L12 Ni3Fe [Pm-3m], (311) surface, 5.3 Å film | optPBE-vdW | DOS near E_F (about ±0.2 eV) 1.137 states/eV per atom | spin polarisation near the Fermi level -67.78 % | largest atomic spin magnetic moment 2.990 μ_B
FeB-type HfSi (001) surface [Pnma], film 10.4 angstroms in thickness | PBEsol | DOS near E_F (about ±0.2 eV) 0.626 states/eV per atom